Calculated properties

bilayer of a-Al$_2$O$_3$ on top of a-SiO$_2$, Al atom (bonded to 1 H at 1.62 Å and 3 O at 1.73 to 1.82 Å; bonded to the added H; 4.6 Å into the amorphous Al2O3 from the interface) at interstitial H (charge -1; 5.4 Å into the amorphous Al2O3 from the interface) in a stack / HSE06 ΔSCF (remark: atoms' shifts narrowly missed their lab check; one small model of the interface; includes a wider rearrangement of the stack; atoms move off their sites; the frozen core made Al's shifts 12% off in test molecules) / core-level Al 2p binding-energy shift (relative to the mean line inside the amorphous Al2O3 without the defect) -0.92 eV
monoclinic Ga$_2$O$_3$, substitutional Al on the Ga site paired with the Ga self-interstitial (Al$_\text{Ga}$–Ga$_\text{i}$), charge +3, on the Ga site with 4 O at 1.84 to 1.87 Å, atom: Al with 6 O at 1.79 to 2.14 Å and 1 Ga at 2.49 Å, part of the defect / r2SCAN ΔSCF (remark: such values missed their lab check, which had only other elements) / core-level Al 2p binding-energy shift (relative to Al on Ga's site at charge 0) 1.09 eV / initial-state part of the Al 2p shift (relative to Al on Ga's site at charge 0) 1.14 eV / final-state (screening) part of the Al 2p shift (relative to Al on Ga's site at charge 0) -0.05 eV
wurtzite GaN in P6$_3$mc, substitutional Al on the Ga site paired with the N self-interstitial (Al$_\text{Ga}$–N$_\text{i}$), charge -1, atom: Al with 5 N at 1.85 to 1.96 Å, part of the defect / HSE06 ΔSCF on r2SCAN geometries (remark: such values missed their lab check, which had only other elements) / core-level Al 2p binding-energy shift (relative to Al on Ga's site at charge 0) -0.73 eV
GaN(0001)–Al$_2$SiO$_5$ interface structure, Al atom (bonded to 5 O at 1.72 to 2.01 Å; 4.8 Å into the amorphous Al2SiO5 from the interface at the Ga face (0001) of GaN) in a stack / r2SCAN ΔSCF on HSE06 geometries (remark: atoms' shifts narrowly missed their lab check; one small model of the interface; the frozen core made Al's shifts 12% off in test molecules) / core-level Al 2p binding-energy shift (relative to the mean line inside the amorphous Al2SiO5) 0.06 eV
wurtzite AlN, Al-on-N antisite defect (AlN), charge -2, atom: Al with 5 Al at 2.22 to 2.76 Å, part of the defect / PBEsol ΔSCF on r2SCAN geometries (remark: such values missed their lab check, which had only other elements) / core-level Al 2p binding-energy shift (relative to the perfect crystal) -5.93 eV
W(110)/amorphous Al$_2$O$_3$/W(110) stack, Al atom (bonded to 3 O at 1.76 to 2.05 Å and 2 W at 2.62 to 3.13 Å; 2.3 Å into the amorphous Al2O3 from the electrode's outer plane) in a stack / r2SCAN ΔSCF (remark: atoms' shifts narrowly missed their lab check; one small model of the interface; the stack has a lower, rebuilt form; the shift's zero is unsure by a few tenths of an eV; the frozen core made Al's shifts 12% off in test molecules) / core-level Al 2p binding-energy shift (relative to the mean line 3 to 5.5 Å from the metal in the amorphous Al2O3) -1.60 eV
HfZrO$_4$ (hafnium zirconium oxide) in Pc, substitutional Al on the Zr site (AlZr), polar orthorhombic phase, Hf and Zr in alternate (001) planes, charge -1, atom: Al with 6 O at 1.90 to 2.11 Å, part of the defect / HSE06 ΔSCF on r2SCAN geometries (remark: such values missed their lab check, which had only other elements) / core-level Al 2p binding-energy shift (relative to Al on Hf's site at charge -1) 0.01 eV
α-Al2O3 in R-3c, Ir on Al's site, charge 0, atom: Al with 6 O at 1.84 to 2.02 Å, 2.6 Å from the defect / HSE06 ΔSCF on r2SCAN geometries (remark: such values missed their lab check, which had only other elements) / core-level Al 2p binding-energy shift (relative to the perfect crystal) 0.28 eV
bilayer of a-Al$_2$O$_3$ on top of a-InGaZn$_4$O$_7$, Al atom (bonded to 4 O at 1.74 to 1.96 Å; 1.7 Å from the defect's centre; 3.4 Å into the amorphous Al2O3 from the interface) at an O vacancy (charge 0; 5.1 Å into the amorphous Al2O3 from the interface) in a stack / r2SCAN ΔSCF on HSE06 geometries (remark: atoms' shifts narrowly missed their lab check; one small model of the interface; the frozen core made Al's shifts 12% off in test molecules) / core-level Al 2p binding-energy shift (relative to the mean line inside the amorphous Al2O3 without the defect) -1.05 eV
amorphous ZrO2 on amorphous Al2O3, Al atom (bonded to 5 O at 1.83 to 1.95 Å; 1.6 Å from the defect's centre; 0.1 Å into the amorphous ZrO2 from the interface) at an O vacancy (charge +2; 1.7 Å into the amorphous ZrO2 from the interface) in a stack / HSE06 ΔSCF (remark: atoms' shifts narrowly missed their lab check; one small model of the interface; includes a wider rearrangement of the stack; the frozen core made Al's shifts 12% off in test molecules; includes this model's interface dipole) / core-level Al 2p binding-energy shift (relative to the mean line inside the amorphous Al2O3 without the defect) 0.79 eV
diamond cubic Si, Al substitutional paired with a Sb substitutional (AlSi–SbSi), charge 0, atom: Al with 3 Si at 2.40 Å and 1 Sb at 2.61 Å, part of the defect / PBEsol ΔSCF on r2SCAN geometries (remark: such values missed their lab check, which had only other elements; one k-point can split like atoms by about 0.3 eV) / core-level Al 2p binding-energy shift (relative to Al on Si's site at charge -1) 0.60 eV
epitaxial Al$_{0.25}$Ga$_{0.75}$N constrained to the in-plane lattice of its GaN(0001) substrate, Al atom (bonded to 1 H at 1.76 Å and 4 N at 1.93 to 2.00 Å; bonded to the added H; 0.9 Å into the Al0.25Ga0.75N from the interface at the N face (000-1) of GaN) at interstitial H (charge -1; 0.3 Å into the Al0.25Ga0.75N from the interface at the N face (000-1) of GaN) in a stack / r2SCAN ΔSCF on HSE06 geometries (remark: atoms' shifts narrowly missed their lab check; one small model of the interface; the alloy is an ordered stand-in; the frozen core made Al's shifts 12% off in test molecules) / core-level Al 2p binding-energy shift (relative to the mean line inside the Al0.25Ga0.75N without the defect) -0.63 eV
overlayer of Al$_2$O$_3$ on (001)-oriented GaAs terminated by gallium atoms, Al atom (bonded to 6 O at 1.78 to 2.25 Å; 4.3 Å into the amorphous Al2O3 from the interface) in a stack / HSE06 ΔSCF (remark: atoms' shifts narrowly missed their lab check; one small model of the interface; the frozen core made Al's shifts 12% off in test molecules) / core-level Al 2p binding-energy shift (relative to the mean line inside the amorphous Al2O3) -0.21 eV
bilayer of a-HfO$_2$ on top of a-Al$_2$O$_3$, Al atom (bonded to 4 O at 1.81 to 2.04 Å; 1.5 Å from the defect's centre; 1.0 Å into the amorphous Al2O3 from the interface) at an O vacancy (charge 0; 1.0 Å into the amorphous Al2O3 from the interface) in a stack / PBEsol ΔSCF on HSE06 geometries (remark: atoms' shifts narrowly missed their lab check; one small model of the interface; the frozen core made Al's shifts 12% off in test molecules) / core-level Al 2p binding-energy shift (relative to the mean line inside the amorphous Al2O3 without the defect) -0.91 eV / initial-state part of the Al 2p shift (relative to the mean line inside the amorphous Al2O3 without the defect) -0.23 eV / final-state (screening) part of the Al 2p shift (relative to the mean line inside the amorphous Al2O3 without the defect) -0.68 eV
Al$_{0.25}$Ga$_{0.75}$N(0001)–Al$_2$O$_3$ interface structure, Al atom (bonded to 3 O at 1.75 to 1.83 Å and 1 Al at 2.54 Å; 1.5 Å from the defect's centre; 3.1 Å into the amorphous Al2O3 from the interface at the N face (000-1) of Al0.25Ga0.75N) at an O vacancy (charge 0; 2.9 Å into the amorphous Al2O3 from the interface at the N face (000-1) of Al0.25Ga0.75N) in a stack / HSE06 ΔSCF (remark: atoms' shifts narrowly missed their lab check; one small model of the interface; the glass has partly ordered; the frozen core made Al's shifts 12% off in test molecules; includes this model's interface dipole) / core-level Al 2p binding-energy shift (relative to the mean line inside the Al0.25Ga0.75N without the defect) 0.20 eV
a-Al$_2$O$_3$ between two TiN(001) contacts (5.2 extra O/nm²), Al atom (bonded to 4 O at 1.75 to 1.92 Å; 2.8 Å from the defect's centre; 3.3 Å into the amorphous Al2O3 from the electrode's outer plane) at an O vacancy (1.9 Å into the amorphous Al2O3 from the electrode's outer plane) in a stack / LAK ΔSCF on r2SCAN geometries (remark: atoms' shifts narrowly missed their lab check; one small model of the interface; the stack has a lower, rebuilt form; the shift's zero is unsure by a few tenths of an eV; the frozen core made Al's shifts 12% off in test molecules) / core-level Al 2p binding-energy shift (relative to the mean line 3 to 5.5 Å from the metal in the amorphous Al2O3 without the defect) 0.48 eV
Ge-I, Al substitutional paired with a F interstitial defect (Al$_\text{Ge}$–F$_\text{i}$), at the measured lattice, charge 0, atom: Al with 1 F at 1.74 Å and 3 Ge at 2.41 to 2.42 Å, part of the defect / HSE06 ΔSCF on r2SCAN geometries (remark: such values missed their lab check, which had only other elements; one k-point can split like atoms by about 0.3 eV) / core-level Al 2p binding-energy shift (relative to Al on Ge's site at charge -1) 0.91 eV
bilayer of a-Al$_2$O$_3$ on top of a-InGa$_3$Zn$_2$O$_8$, Al atom (bonded to 5 O at 1.75 to 2.07 Å; 2.2 Å from the defect's centre; 2.9 Å into the amorphous Al2O3 from the interface) at an O vacancy (charge +2; 5.2 Å into the amorphous Al2O3 from the interface) in a stack / r2SCAN ΔSCF on HSE06 geometries (remark: atoms' shifts narrowly missed their lab check; one small model of the interface; the frozen core made Al's shifts 12% off in test molecules) / core-level Al 2p binding-energy shift (relative to the mean line inside the amorphous Al2O3 without the defect) 1.24 eV
alpha-quartz SiO$_2$ in P3$_2$21, substitutional Al on the Si site paired with a vacancy on the O sublattice (AlSi–VO), charge +1, atom: Al with 3 O at 1.65 to 1.68 Å, part of the defect / PBEsol ΔSCF on r2SCAN geometries (remark: such values missed their lab check, which had only other elements; an unsure alignment) / core-level Al 2p binding-energy shift (relative to Al on Si's site at charge -1) 3.08 eV
bilayer of a-Al$_2$O$_3$ on top of a-Si$_3$N$_4$, Al atom (bonded to 1 O at 1.78 Å and 3 N at 1.84 to 1.95 Å; 0.8 Å into the amorphous Si3N4 from the interface) in a stack / r2SCAN ΔSCF on HSE06 geometries (remark: atoms' shifts narrowly missed their lab check; one small model of the interface; the frozen core made Al's shifts 12% off in test molecules; the band offset between the layers probably has the wrong sign) / core-level Al 2p binding-energy shift (relative to the mean line inside the amorphous Al2O3) -0.82 eV
1L MoS$_2$ covered by amorphous Al$_2$O$_3$, Al atom (bonded to 4 O at 1.72 to 1.79 Å; 5.6 Å into the amorphous Al2O3 from the interface) in a stack / PBEsol ΔSCF on HSE06+D3(BJ) geometries (remark: atoms' shifts narrowly missed their lab check; one small model of the interface; the frozen core made Al's shifts 12% off in test molecules) / core-level Al 2p binding-energy shift (relative to the mean line inside the amorphous Al2O3) -0.06 eV / initial-state part of the Al 2p shift (relative to the mean line inside the amorphous Al2O3) -0.13 eV / final-state (screening) part of the Al 2p shift (relative to the mean line inside the amorphous Al2O3) 0.07 eV
amorphous Al2O3 on amorphous InGaZnO4, Al atom (bonded to 5 O at 1.74 to 1.98 Å; 2.2 Å from the defect's centre; 2.9 Å into the amorphous Al2O3 from the interface) at an O vacancy (charge +2; 5.1 Å into the amorphous Al2O3 from the interface) in a stack / HSE06 ΔSCF (remark: atoms' shifts narrowly missed their lab check; one small model of the interface; includes a wider rearrangement of the stack; the frozen core made Al's shifts 12% off in test molecules) / core-level Al 2p binding-energy shift (relative to the mean line inside the amorphous Al2O3 without the defect) 1.16 eV
(100)-oriented orthorhombic Hf$_{0.5}$Zr$_{0.5}$O$_2$ on amorphous Al$_2$O$_3$, Al atom (bonded to 6 O at 1.79 to 2.15 Å; 0.7 Å into the amorphous Al2O3 from the interface) in a stack / HSE06 ΔSCF (remark: atoms' shifts narrowly missed their lab check; one small model of the interface; the alloy is an ordered stand-in; the frozen core made Al's shifts 12% off in test molecules) / core-level Al 2p binding-energy shift (relative to the mean line inside the amorphous Al2O3) -0.59 eV
InGaZnO$_4$ (indium gallium zinc oxide) in P2/m, substitutional Al on the Ga site paired with a vacancy on the Zn sublattice (AlGa–VZn), Ga and Zn ordered in rows, charge -2, atom: Al with 5 O at 1.76 to 2.10 Å, part of the defect / PBEsol ΔSCF on r2SCAN geometries (remark: such values missed their lab check, which had only other elements) / core-level Al 2p binding-energy shift (relative to Al on Ga's site at charge 0) -0.80 eV